Within transition-state theory on optB88-vdW//r2SCAN+rVV10, the reaction Ru(tmm)(CO)3 → Ru(tmm)(CO)2* + CO* (Ru(tmm)(CO)3 = tricarbonyl(trimethylenemethane)ruthenium) at a full inhibitor layer of 1-octanethiol (bound by OctSH → C8H17S* + ½ H2; 5.6 per nm²), less one molecule per cell, on clean TiN(100) (1.78 nm² slab cell, gas phase at 10 Pa) (remark: not checked against measurements; a higher saddle may lie on the way; from a constrained structure, not a true saddle; its electronic state is in doubt; the product can fall back, so it assumes a further step that takes 1 s; the reference layer relaxed to a lower form; with estimated vibrations) is found to have a log10 of the net rate per site in s⁻¹, ignoring competing reactions (150 °C) of -30.5, a log10 of the net rate per site in s⁻¹, ignoring competing reactions (250 °C) of -27.3 and a log10 of the net rate per site in s⁻¹, ignoring competing reactions (350 °C) of -25.1. Within transition-state theory on optB88-vdW//r2SCAN+rVV10, the reaction O-H* + Hf(NMe2)4 → O-Hf(NMe2)3* + HNMe2 (Hf(NMe2)4 = tetrakis(dimethylamido)hafnium) at a full inhibitor layer of imidazole (bound by imidazole + OH* → C3H3N2* + H2O; 3.3 per nm²), less one molecule per cell, on a-HfO₂ with a surface OH coverage of 6.7 per nm² (1.19 nm² slab cell, gas phase at 10 Pa) (remark: not checked against measurements; from a constrained structure, not a true saddle; one patch of a glass that a learned potential made; with estimated vibrations) is found to have a log10 of the rate constant of the reaction from the adsorbed state in s⁻¹ (250 °C) of 8.3. The reaction O-H* + HfCl4 → O-HfCl3* + HCl at a full inhibitor layer of octylphosphonic acid (bound by OctPO3H2 + OH* → PC8H18O3* + H2O; 4.1 per nm²), less one molecule per cell, on amorphous SiO2 with 4.1 OH per nm² (1.45 nm² cell, gas at 10 Pa) was studied in transition-state theory on ωB97M-V//r2SCAN+rVV10 (remark: not checked against measurements; from a constrained structure, not a true saddle; one patch of a glass that a learned potential made; the reference layer relaxed to a lower form; the slab has a lower form; the top may be a constrained point on the way into the layer; with estimated vibrations), where its log10 of the net rate per site in s⁻¹, ignoring competing reactions (150 °C) equals 2.0, its log10 of the net rate per site in s⁻¹, ignoring competing reactions (250 °C) equals 1.5 and its log10 of the net rate per site in s⁻¹, ignoring competing reactions (350 °C) equals 1.2. Dichlorobis(cyclopentadienyl)hafnium adsorbed on a full inhibitor layer of aniline (bound by aniline → C6H6N* + ½ H2; 2.7 per nm²) on pristine W(110) (1.48 nm² slab cell, gas phase at 10 Pa) was studied in transition-state theory on optB88-vdW//r2SCAN+rVV10 (remark: not checked against measurements; with estimated vibrations), where its log10 of the equilibrium fractional coverage by the intact molecule, ignoring reactions (250 °C) equals -4.8. Within r2SCAN+rVV10, the reaction Hf(NMe2)4 → C8H23HfN4* + H* (by C-H scission; Hf(NMe2)4 = tetrakis(dimethylamido)hafnium) at a full inhibitor layer of 1-hexene (bound by BuCHCH2 → C6H11* + ½ H2; 4.4 per nm²) on bare Ru(0001) (1.57 nm² cell) (remark: the inhibitors move aside, over an unknown barrier) is found to have a Bader charge of the reacting C atom at the transition state of 0.25 e and a Bader charge of the reacting H atom at the transition state of -0.02 e.